- Co$_5$Pd (110) surface in P4/mmm, slab thickness = 3.6 Å: MEAM (force field) E$_{surf}$ 2.0 J/m^2
- ordered Al$_{0.3}$In$_{0.1}$Ga$_{0.6}$P in P1: HSE06 crystallographic density D$_x$ 3.671 g/cm3, average nearest-neighbor distance ⟨d$_{NN}$⟩ 2.371 Å, unit-cell parameter a 6.748 Å, b lattice parameter 6.738 Å, unit-cell edge length c 10.31 Å, mean bond length at the In site for 4-fold coordination 2.520 Å
- Y$_5$Ag$_2$In in I4/mcm, O$_\text{i}^{×}$, 32-atom cell, chemical potentials of the pure elements: LDA (remark: doubtful: it includes the strain energy of another functional's geometry) formation energy -6.9 eV
- In$_2$GaAsSb$_2$ in I$\bar{4}$m2, Pb$_\text{In}$, 1 in every 10 substituted: LDA (remark: doubtful: it includes the strain energy of another functional's geometry) substitution energy 0.7 eV
- ordered In$_{0.2}$Al$_{0.8}$Sb in I$\bar{4}$m2, Al$_\text{Sb}^{×}$ (site 3 of 3), 30-atom supercell: vdW-DF-C09 (remark: doubtful) total magnetization of the cell 0.274 μB, maximum local spin moment 0.074 μB
- AlGeO$_3$ (10$\bar{1}$0) surface in P$\bar{3}$1m, slab thickness = 4.2 Å: HSE06 E$_{surf}$ 1.4 J/m^2
- TiNiAl$_2$ (001) surface in Cmcm, slab thickness = 12.5 Å: MACE-MPA-0 (machine-learned potential) E$_{surf}$ 1.9 J/m^2
- Ru$_2$Al$_3$ in I4/mmm, Cd$_\text{Ru}$, 1 in every 10 substituted: PET-MAD-S 1.6 (machine-learned potential) substitution energy 2.2 eV
- Rb$_2$CdO$_2$ (001) surface in Pbcn, slab thickness = 9.4 Å: r²SCAN average nearest-neighbor distance ⟨d$_{NN}$⟩ 2.367 Å, slab thickness d between the centres of the outermost atoms 8.825 Å, separation of the closest pair of atoms 2.029 Å
- LiZrNiIn in F$\bar{4}$3m: HISS calculated largest E$_g$ near the Fermi energy 0.772 eV, calculated electronic gap between occupied and empty levels 0.772 eV
- In$_4$Ga$_3$N$_7$ in R3m, Va$_\text{N}^{×}$ (site 5 of 7), 42-atom supercell: HSE06 calculated largest E$_g$ near the Fermi energy 1.064 eV, calculated electronic gap between occupied and empty levels 0.000 eV, total magnetization of the cell 1 μB, maximum local spin moment 0.053 μB
- Ta$_2$NbW$_2$Mo$_2$ in Amm2: HSE06 calculated bandgap 0.0 eV
- B$_4$AsP$_3$ in P$\bar{4}$3m: LAK E$_{form}$ -0.4 eV atom⁻¹
- ordered In$_{0.25}$Ga$_{0.75}$Te$_{0.25}$Se$_{0.5}$S$_{0.25}$ in Pm: HSE06+D3(BJ) directional harmonic mean hole mass ⟨1/m$_h$*⟩⁻¹ 0.323 mₑ
- Mg$_2$LaPt$_2$ (100) surface in I4/mmm, slab thickness = 10.2 Å: HSE06 (remark: doubtful) electronic DOS in a window of about ±0.2 eV centered on the Fermi energy 0.303 states/eV per atom
- Pd$_2$AuCuSn$_4$ in P$\bar{3}$m1: PET-MAD-S 1.6 (machine-learned potential) elastic constant C$_{44}$ 41.75 GPa, ν$_H$ 0.376, isotropic aggregate V$_P$ 3.564 km/s, transverse sound velocity v$_t$ of the polycrystalline aggregate 1.591 km/s, Debye temperature Θ$_D$ from the average sound velocity 195.4 K